{"compound": "Ba2O5Sc2", "space_group": "#123", "system": "at 6 GPa", "method": "rigid-ion Morse (force field)", "cell volume per atom [Å³/atom]": 15.1}
{"compound": "RuSe4Sr2", "space_group": "#139", "method": "OFR2", "cell volume per atom [Å³/atom]": 25.7}